- (10-10)-oriented hcp nickel surface, 10.6 Å thick layer: DFT (LDA) net moment 0.63 μB per atom
- (100)-oriented Mn<sub>2</sub>SiGe surface (space group P2<sub>1</sub>, monoclinic), 4.6 Å thick layer: DFT (LDA) net moment 1.09 μB per atom
- tetrataenite (NiFe), (101) facet, 10.1 Å thick layer: PW91 net moment 1.68 μB per atom
- NbV, (100)-oriented film, thickness of about 8 Å, with substitution of the outermost V by Cr: DFT-PBE (remark: doubtful) net moment 0.28 μB per atom
- Cu2SeSO8 (space group Amm2, no. 38): PBE+D3(BJ) net moment 0.17 μB per atom
- (11-20)-oriented AlCo surface (space group P-6m2, hexagonal), 4.1 Å thick layer: DFT-PBEsol net moment 0.39 μB per atom
- MoSn<sub>2</sub>S<sub>6</sub> (space group C2/m, monoclinic), two-dimensional structure, 2 monolayers: HSE03 net moment 0.00 μB per atom
- HfZrV<sub>2</sub>S<sub>8</sub> (space group P1, triclinic): DFT (LDA) net moment 0.17 μB per atom
- (11-20)-oriented CoCu surface (space group P-6m2, hexagonal), 4.9 Å thick layer: DFT-PBEsol net moment 0.85 μB per atom
- MnSe (space group Fm-3m): DFT (LDA) net moment 1.95 μB per atom
- Heusler FeCo2Ge (space group Fm-3m), (110) surface, 8.0 Å film: DFT-PBEsol net moment 1.28 μB per atom
- Ba2SbVO6 (space group Fm-3m): DFT-r2SCAN net moment 0.20 μB per atom